We ran r2SCAN+SOC on Ba substituting for K (12-fold site) in K8Na3Tl13 (space group R-3m) (1 in 8) and found that its average DOS within approximately ±0.4 eV of the Fermi level is 0.228 states/eV per atom.